r2SCAN meta-GGA predicts that Si4AsN3O2 [P1] (P1 ordered phase, 42% dissimilar pairs) has an energy relative to the P1 order with 54% unlike pairs of -26.20 meV/atom.